compound; symmetry; functional; bulk modulus B [GPa]
Y4TeS2; R-3m, rhombohedral; DFT-r2SCAN; 72
Li2HfO3; C2/c; r2SCAN+rVV10; 120
Hf2ZnN; P63/mmc; DFT-r2SCAN; 154
Pd7Te; Fm-3m, cubic; DFT-PBEsol; 185
Fe13Sn3; Pm-3m; DFT-r2SCAN; 143
K2CuAsSe4; Fddd; DFT-r2SCAN; 16
Sc3SiN2; P6_3/mmc, hexagonal; DFT-PBEsol; 154
Sr32TaV7N32; P1, triclinic; DFT-r2SCAN; 68
Ni16Sn15AsO48; R3, rhombohedral; r2SCAN+U; 182
TiV2N; C222_1, orthorhombic; DFT-r2SCAN; 209
Mg3Cd; Pm-3m, cubic; r2SCAN+rVV10; 45
ErTiSi; P4/nmm; DFT-r2SCAN; 99
Cd2ZnS3; Imm2; r2SCAN+rVV10; 68
Ca4AlTi3Si4O19F; P-1, triclinic; DFT-r2SCAN; 137
RhPd3; I4/mmm, tetragonal; DFT-r2SCAN; 197
Nb2CS MAX phase; -; DFT-r2SCAN; 197